compound	symmetry	system	expt.	functional	computed energy band gap [eV]
Cd2ZnS2Se	P3m1	(11-20) surface, 8.3 Å film	-	HSE06@PBE	2.57
zirconia	-	(100) thin film, about 10 Å thick, with S for the outermost O	-	HSE06@PBE	2.54
orthorhombic BaSrOI2	Ima2	-	-	PBE	3.17
lithium fluoride	-	-	band gap 13.7 eV (single crystal, optical absorption)	r2SCAN	10.33
cubic strontium titanate	-	-	band gap 3.1 eV (cubic perovskite)	revPBE	1.81
rhombohedral ordered Sc0.5Al0.5N	R-3m	(11-20) surface, 4.6 Å film	-	PBE	0.23
SnBi	-	(001) thin film, about 10 Å thick	-	r2SCAN	0.00
tetragonal Zr2In2CN3	P4/mmm	-	-	PBEsol	0.00